First-principles data

compound & space group & system & lab value & method & remark & result \\
\hline
orthorhombic FeSb$_2$ (iron antimonide) & Pnnm & (001)-oriented surface, 4.7 Å thin film & - & DFT-PBEsol & doubtful: the average over energy may be far from the value at the Fermi level itself, and can even change the other way & density of states within about 0.2 eV of the Fermi level 0.760 states/eV per atom \\
trigonal SrMgIrO$_6$ (strontium magnesium iridium oxide) & P312 & (11$\bar{2}$0)-oriented surface, 10.4 Å thin film & - & DFT-HSE06 & - & calculated smallest direct gap 1.116 eV \\
YMn3Al2Ga2O12 & C2/m & - & - & DFT (LDA) & not the ground state & magnetic moment 0.6 μB per atom \\
tetragonal intermetallic Cr$_3$Ru & P4/mmm & (110)-oriented surface, 6.0 Å thin film & bulk Cr3Ru (Cr3Si type, Pm-3n): band gap 0 eV (a metal, no gap) & DFT-PBEsol & doubtful & calculated band gap 0.0 eV \\
SrAuAg & P-6m2 & (11-20) surface, 11.8 Å film & - & DFT-PBEsol & - & work function 3.4 eV \\
hexagonal Os$_2$B$_3$ (osmium boride) & P6$_3$/mmc & - & - & DFT-HSE06 & - & density of states within about 0.4 eV of the Fermi level 0.125 states/eV per atom \\
Ti6RuCu5 & Cm & neutral Ti vacancy (site 3 of 4), 36-atom cell, from the pure elements & - & MACE-MPA-0 (machine-learned potential) & - & formation energy 2.5 eV \\
Ta8PdPt & P-1 & - & - & DFT-PBEsol & - & formation energy -0.2 eV per atom \\
rhombohedral intermetallic Ta$_5$Ni$_8$ & R$\bar{3}$m & (10$\bar{1}$1)-oriented surface, 12.2 Å thin film & - & DFT-PBEsol & - & work function 4.6 eV \\
hexagonal perovskite NiBaO₃(112̄0) surface & - & 11.2-Å-thick slab & - & DFT-PBEsol & - & electron affinity 4.2 eV \\
Cd₃ZnSSeTe₂ & Pm & - & - & DFT-PBEsol & - & electron effective mass 0.06 electron masses \\
W2N3 & P63/mmc & - & - & rVV10 & - & density of states within about 0.2 eV of the Fermi level 0.405 states/eV per atom \\